{"compound": "niccolite (NiAs)", "system": "(11-20) slab, 3.6 Å thick film", "method": "LDA", "DOS near EF (about ±0.4 eV) [states/eV per atom]": 0.519}
{"compound": "Ge4Si3C", "space_group": "P3m1", "system": "neutral germanium on the silicon site (site 3 of 3), 32-atom supercell", "method": "optB86b-vdW", "DOS near EF (about ±0.4 eV) [states/eV per atom]": 0.107}
{"compound": "Ta2VB6", "space_group": "R-3m", "system": "neutral tantalum on the vanadium site, 36-atom supercell", "method": "r²SCAN", "DOS near EF (about ±0.4 eV) [states/eV per atom]": 0.356}
{"compound": "HfScW2VMo", "space_group": "Cm", "method": "WC", "DOS near EF (about ±0.4 eV) [states/eV per atom]": 1.172}
{"compound": "RuCuAl4", "space_group": "R-3m", "method": "PBEsol", "remark": "doubtful: the average over energy may be far from the value at the Fermi level itself, and can even change the other way", "DOS near EF (about ±0.4 eV) [states/eV per atom]": 0.380}
{"compound": "ScAl", "space_group": "R-3m", "system": "cadmium substitutional on aluminum, biaxial ε∥ = +4.5% on (111), doping level 1/16", "method": "r²SCAN", "DOS near EF (about ±0.4 eV) [states/eV per atom]": 0.529}
{"compound": "La4Pb3", "space_group": "I-43d", "method": "WC", "DOS near EF (about ±0.4 eV) [states/eV per atom]": 0.699}
{"compound": "A15 Nb3Ge", "system": "gallium substitutional on germanium, 25% Ga doping", "method": "AM05", "DOS near EF (about ±0.4 eV) [states/eV per atom]": 1.161}
{"compound": "ordered Sn0.5Ge0.5", "space_group": "P-3m1", "method": "PBEsol", "DOS near EF (about ±0.4 eV) [states/eV per atom]": 0.239}
{"compound": "CrMoN2", "space_group": "P3m1", "system": "neutral missing nitrogen atom (site 4 of 4), 32-atom supercell", "method": "PBE", "DOS near EF (about ±0.4 eV) [states/eV per atom]": 0.550}
{"compound": "Sn2Si2CGe3", "space_group": "Pm", "method": "LAK", "DOS near EF (about ±0.4 eV) [states/eV per atom]": 0.032}
{"compound": "V2MnFe", "space_group": "P4/mmm", "system": "neutral iron on the vanadium site, 32-atom supercell", "method": "PBEsol", "DOS near EF (about ±0.4 eV) [states/eV per atom]": 0.854, "spin polarization around the Fermi energy [%]": 20.45, "net magnetic moment of the simulation cell (spin only) [μ_B]": 6.935, "largest on-site spin moment [μ_B]": 2.508}